First-principles data

compound, space group, theory, remark, result
orthorhombic ordered NbW₀.₅Mo₀.₅, Cmm2, DFT (PBEsol), -, Poisson's ratio (Voigt–Reuss–Hill average) 0.331; aggregate compressional wave velocity V_P 5.499 km s⁻¹; transverse wave speed c_T in a polycrystalline solid 2.765 km s⁻¹; Debye temperature from elastic constants 363.4 K
tetragonal AlAs, P4₂/mnm, HSE06 hybrid DFT, doubtful: it includes the strain energy of another functional's geometry, ΔE relative to the ZB phase 70.50 meV/atom
orthorhombic AlV₅, Cmmm, DFT-LDA, -, volume 12.9 Å3/atom
trigonal HgLiSBr, P3m1, PET-OMat-S (machine-learned potential), without LO-TO splitting, maximum zone-center phonon frequency (no LO-TO splitting) 309 1/cm